When orthorhombic Bi2SeSCl2 (#26) is calculated with rev-vdW-DF2 (remark: doubtful: the cell and its end members may not have kept one structure), the E_mix (ref. BiSCl and BiSeCl, both Pnma) is 6.226 meV/atom. We ran rev-vdW-DF2 on monoclinic Bi4Se3SCl4 (#6) (remark: doubtful: the cell and its end members may not have kept one structure) and found that its E_mix (ref. BiSCl and BiSeCl, both Pnma) is 3.378 meV/atom.